Simulation summary

crystal, symmetry, case, theory, remark, isotropic HFCC of ²⁹Si [MHz], anisotropic part b of the silicon-29 hyperfine interaction (where A∥ = a + 2b) [MHz]
α-quartz SiO2, P3221, "C on O's site next to P on Si's site, charge 0, spin 1/2, about C1 symmetry, nucleus: Si with 3 O at 1.62 to 1.63 Å and 1 C at 1.77 Å, 1.77 Å from the atom with the most spin", PBEsol on HSE06 geometries, the isotropic part lacks core polarization, 40.3, -2.03
4H-silicon carbide, P6_3mc, "gallium dopant on a silicon site, 4H polytype, charge 0, spin 1/2, on the hexagonal site of Si, about C1 symmetry, nucleus: Si with 4 C at 1.85 to 1.89 Å, 1.85 Å from the atom with the most spin", r2SCAN on HSE06 geometries, the isotropic part lacks core polarization, 12.2, 0.27
diamond cubic Si, Fd-3m, "Al on Si's site next to interstitial Cr, charge 0, spin 5/2, about C3v symmetry, nucleus: Si with 4 Si at 2.35 to 2.36 Å, 4.5 Å from the atom with the most spin, mean of 6 alike", r2SCAN on HSE06 geometries, the isotropic part lacks core polarization, -3.25, -0.18
beta-silicon nitride, P6_3/m, "nitrogen-on-silicon antisite, charge 0, spin 1/2, about C1 symmetry, nucleus: Si with 4 N at 1.71 to 1.85 Å, 2.99 Å from the atom with the most spin", PBEsol on HSE06 geometries, the isotropic part lacks core polarization, -16.5, -1.82